Calculated properties

corundum-type In2O3 (space group R-3c), H substituting for O, 1 in 24; hybrid DFT (HSE06); calculated widest band gap in the vicinity of the Fermi level 2.857 eV; calculated E_LUMO − E_HOMO 0.000 eV [expt.: undoped In2O3 (corundum (α), R-3c): optical gap 3.7 eV]
D03 Fe3Ga (space group Fm-3m), Pb substituting for Ga, 1 in 8; DFT (LDA) (remark: doubtful); cell spin magnetic moment 47.34 Bohr magnetons
GaAlAsSb (space group No. 160); r²SCAN+D4; formation energy -0.33 eV atom⁻¹
NbMnRuIr (space group No. 216), (110) face, 4.4 Å film; TM; density of electronic states g(E) within roughly 0.2 eV on either side of the Fermi level 0.980 states/eV per atom; electron spin polarization in an energy window around EF 16.79 %; largest local magnetic moment (spin contribution) 3.634 Bohr magnetons
Ti₃V₂N₄ (space group No. 12), (001) face, 6.2 Å film; BEEF-vdW; work function Φ 4.04 eV
Ni₄Cu₃Zn (space group No. 139), Al_Zn center, 1 in 4; DFT (r2SCAN); substitution energy E_sub -1.34 eV
KAs₄O₆Br (space group No. 191), V_As (q = 0) center, 36-atom cell; GAM; largest local magnetic moment (spin contribution) 0.280 Bohr magnetons
SrP4 (space group P21/c), neutral P vacancy (4-fold site), 30-atom cell; DFT (r2SCAN); cell spin magnetic moment 1 Bohr magnetons; largest local magnetic moment (spin contribution) 0.236 Bohr magnetons
TiSnPt2Se8 (space group P3m1), neutral Sn-on-Pt antisite (site 1 of 2), 36-atom cell; BEEF-vdW; density of electronic states g(E) within roughly 0.4 eV on either side of the Fermi level 0.227 states/eV per atom
MoPAs (space group No. 12), (110) face, 8.9 Å film; r²SCAN+SOC; calculated Eg 0.00 eV
Zn2Si3O8 (space group C2/m), Ga substituting for Zn, 1 in 6; DFT (r2SCAN); cell spin magnetic moment 1 Bohr magnetons; largest local magnetic moment (spin contribution) 0.155 Bohr magnetons
Y₄ZnGa₃ (space group No. 25), Sn_Ga center (site 3 of 3), 1 in 12; hybrid DFT (HSE06); substitution energy E_sub -0.27 eV